Formula & Functional & Remark & Result \\
\hline
substitutional hafnium impurity on a host site 0.7 Å below the stepped (211) face of iridium & r²SCAN+rVV10 on rescaled rev-vdW-DF2 geometries & the same calculation in rev-vdW-DF2 missed its lab check on pure metals & substitution energy (Hf taken from solid Hf, Ir returned to solid Ir) -3.27 eV; segregation energy (from the like site 4.6 Å deep, negative if this site is favored) -0.82 eV \\
one Zr atom on free-standing graphene with a single C vacancy & r²SCAN+rVV10 & this method missed its lab check & binding energy (at its deepest site, against the free atom, positive if bound) 8.29 eV; energy relative to the free atom (at the transition state for passing through) -3.21 eV; energy relative to bulk Zr (at its deepest site) -2.33 eV; energy relative to bulk Zr (at the transition state for passing through) 2.75 eV; energy relative to an adatom on the pristine sheet (at its deepest site) -6.42 eV; energy relative to an adatom on the pristine sheet (at the transition state for passing through) -1.35 eV \\